First-principles data

compound	symmetry	system	functional	remark	principal ²⁹Si hyperfine value (smallest in size) [MHz]	principal ²⁹Si hyperfine value (middle in size) [MHz]	principal ²⁹Si hyperfine value (largest in size) [MHz]
4H-SiC	-	vanadium incorporated on the silicon sublattice neighboring boron incorporated on the carbon sublattice, 4H polytype, charge -1, spin 1/2, on the quasi-cubic site of C and the quasi-cubic site of Si, about Cs symmetry, nucleus: Si with 3 C at 1.90 to 1.92 Å and 1 B at 1.92 Å, 3.21 Å from the atom with the most spin, mean of 2 alike	HSE06 hybrid DFT	a mean over unlike nuclei or directions; sensitive to the k-mesh; the isotropic part lacks core polarization	-31.3	-31.6	-36.4
diamond cubic Si	Fd-3m	Sn on Si's site next to interstitial Cr, charge +1, spin 5/2, about C2v symmetry, nucleus: Si with 4 Si at 2.35 to 2.42 Å and 1 Cr at 2.74 Å, 2.74 Å from the atom with the most spin	HSE06 hybrid DFT	the isotropic part lacks core polarization	-0.44	3.61	4.11